First-principles data

LDA predicts that NaTaF6 (Fm-3m) (remark: doubtful) has an effective mass of electrons of 6.02 m0.
r2SCAN gives MgCd5S4Te2 (P1) an effective mass of electrons of 0.15 m0.